DFT results

MgMnO(PO4) (space group Cc) by r2SCAN+U → rms displacement of Mg along the a axis at 298 K 0.093 Å, square root of the b-axis mean-square displacement of Mg at 298 K 0.074 Å, u_rms,∥c(Mg, 298 K) 0.103 Å, rms displacement of Mn along the a axis at 298 K 0.065 Å, square root of the b-axis mean-square displacement of Mn at 298 K 0.074 Å, u_rms,∥c(Mn, 298 K) 0.061 Å
orthorhombic Na2CoSe2 (space group Ibam) by r²SCAN → rms displacement of Na along the a axis at 298 K 0.167 Å, square root of the b-axis mean-square displacement of Na at 298 K 0.155 Å, u_rms,∥c(Na, 298 K) 0.169 Å, rms displacement of Co along the a axis at 298 K 0.120 Å, square root of the b-axis mean-square displacement of Co at 298 K 0.129 Å, u_rms,∥c(Co, 298 K) 0.116 Å
trigonal Ca2Mg(CO3)3 (space group P31c) by r²SCAN → u_rms,∥c(O, 298 K) 0.130 Å, square root of the mean-square displacement (MSD) of O along an axis normal to c at 298 K 0.104 Å
orthorhombic HoScS3 (space group Pnma) by r²SCAN → rms displacement of Ho along the a axis at 298 K 0.079 Å, square root of the b-axis mean-square displacement of Ho at 298 K 0.123 Å, u_rms,∥c(Ho, 298 K) 0.097 Å, rms displacement of Sc along the a axis at 298 K 0.081 Å, square root of the b-axis mean-square displacement of Sc at 298 K 0.087 Å, u_rms,∥c(Sc, 298 K) 0.091 Å
BaMn2(PO4)2 (space group R-3) by r2SCAN+U → u_rms,∥c(O, 298 K) 0.102 Å, square root of the mean-square displacement (MSD) of O along an axis normal to c at 298 K 0.089 Å
monoclinic Ba5AuI5 (space group C2/m) by r2SCAN+rVV10 → rms displacement of I along the a axis at 298 K 0.181 Å, square root of the b-axis mean-square displacement of I at 298 K 0.247 Å, u_rms,∥c(I, 298 K) 0.181 Å
Rb2AgNbSe4 (space group Fddd) by r2SCAN+rVV10 → rms displacement of Nb along the a axis at 298 K 0.100 Å, square root of the b-axis mean-square displacement of Nb at 298 K 0.129 Å, u_rms,∥c(Nb, 298 K) 0.129 Å, rms displacement of Se along the a axis at 298 K 0.135 Å, square root of the b-axis mean-square displacement of Se at 298 K 0.164 Å, u_rms,∥c(Se, 298 K) 0.160 Å
tetragonal Ba2CuAuO4 (space group P4/mmm) by r²SCAN → u_rms,∥c(O, 298 K) 0.113 Å, square root of the mean-square displacement (MSD) of O along an axis normal to c at 298 K 0.100 Å
La2Fe2S5 (space group Cmc21) by r²SCAN → rms displacement of S along the a axis at 298 K 0.096 Å, square root of the b-axis mean-square displacement of S at 298 K 0.091 Å, u_rms,∥c(S, 298 K) 0.095 Å
BaMnGaF7 (space group C2/c) by r2SCAN+U → rms displacement of Ba along the a axis at 298 K 0.099 Å, square root of the b-axis mean-square displacement of Ba at 298 K 0.100 Å, u_rms,∥c(Ba, 298 K) 0.104 Å, rms displacement of Mn along the a axis at 298 K 0.123 Å, square root of the b-axis mean-square displacement of Mn at 298 K 0.096 Å, u_rms,∥c(Mn, 298 K) 0.091 Å
rhombohedral YIn(BO3)2 (space group R-3) by r²SCAN → u_rms,∥c(O, 298 K) 0.097 Å, square root of the mean-square displacement (MSD) of O along an axis normal to c at 298 K 0.078 Å
VN (space group I41md) by r²SCAN → u_rms,∥c(V, 298 K) 0.041 Å, square root of the mean-square displacement (MSD) of V along an axis normal to c at 298 K 0.040 Å, u_rms,∥c(N, 298 K) 0.054 Å, square root of the mean-square displacement (MSD) of N along an axis normal to c at 298 K 0.052 Å